DFT results

trigonal ordered GaTe₀.₅Se₀.₅ in No. 156, ordered, space group P3m1, 33% unlike pairs by r2SCANh (remark: doubtful: it includes the strain energy of another functional's geometry) → ΔE relative to the P6̄m2 ordered structure (33% unlike pairs) 0.397 meV atom⁻¹